{"compound": "monoclinic europium zinc hydride EuZnH4", "space_group": "#11", "method": "r2SCAN", "formation energy from the elements [eV per atom]": -0.4}
{"compound": "orthorhombic Ge2N2S", "space_group": "#36", "method": "HSE06", "formation energy from the elements [eV per atom]": -0.1}
{"compound": "hexagonal Hf-Rh-Sn compound HfRhSn", "space_group": "#190", "method": "PBE", "formation energy from the elements [eV per atom]": -0.7}
{"compound": "orthorhombic potassium chromium fluoride KCr2F6", "space_group": "#63", "method": "r2SCAN", "magnetic moment per atom [μB per atom]": 0.0}
{"compound": "rhombohedral zinc indium gallium oxide Zn3InGaO6", "space_group": "#160", "method": "r2SCAN", "volume [Å3/atom]": 12}
{"compound": "orthorhombic lithium strontium thallium germanide LiSr2TlGe2", "space_group": "#26", "method": "PBE", "density [g/cm3]": 5.56, "E_hull (compound itself excluded from the hull) [meV atom⁻¹]": 41, "cohesion energy [eV per atom]": 2.84, "electronic density of states at the Fermi level N(EF) [per eV per atom]": 0.21}
{"compound": "cubic rubidium gold rhodium bromide Rb2AuRhBr6", "space_group": "#225", "method": "r²SCAN+rVV10", "density [g/cm3]": 5.47, "E_hull (compound itself excluded from the hull) [meV atom⁻¹]": 90, "cohesion energy [eV per atom]": 3.01}
{"compound": "Rb2WBr6Cl", "space_group": "I41/amd", "method": "r2SCAN", "maximum on-site magnetic moment [μ_B]": 0.69, "μ0M [T]": 0.03, "energy of the lowest non-ferromagnetic order relative to the ferromagnetic state [meV per magnetic atom]": 7}
{"compound": "monoclinic calcium rhodium niobium oxide Ca2RhNbO6", "space_group": "#14", "system": "gap: HSE06, wavelength: 589, thickness: 500", "method": "r2SCAN", "calculated Kane energy EP of the lowest direct interband transition [eV]": 0.00}
{"compound": "Ba2OSe", "space_group": "P4/nmm", "method": "r2SCAN", "volume [Å3/atom]": 30}
{"compound": "hexagonal lithium silver bismuth oxide LiAg3Bi2O6", "space_group": "#182", "method": "DD-r²SCANH with spin-orbit coupling", "minimum direct energy gap less the fundamental gap with the dielectric-dependent hybrid DD-r²SCANH [eV]": 0.07}
{"compound": "monoclinic AgCrO6S", "space_group": "#11", "method": "r²SCAN+U", "formation energy from the elements [eV per atom]": -1.4}
{"compound": "cubic GeO6Sr2Tc", "space_group": "#225", "method": "r2SCAN", "density [g/cm3]": 6.23, "E_hull (compound itself excluded from the hull) [meV atom⁻¹]": 63, "cohesion energy [eV per atom]": 5.49}
{"compound": "orthorhombic cesium chromium selenide Cs2CrSe2", "space_group": "#71", "method": "HSE06", "calculated minimum direct band gap [eV]": 2.76}
{"compound": "TaTcO4", "space_group": "P-1", "system": "no spin", "method": "r2SCAN", "density [g/cm3]": 8.58, "cohesion energy [eV per atom]": 6.56, "electronic density of states at the Fermi level N(EF) [per eV per atom]": 0.445}
{"compound": "monoclinic O3V2", "method": "r²SCAN linear response, Monte Carlo", "Néel temperature from linear-response theory [K]": 278, "observed": "Néel temperature = 150 K (monoclinic, approximate, coincides with first-order monoclinic-corundum transition)"}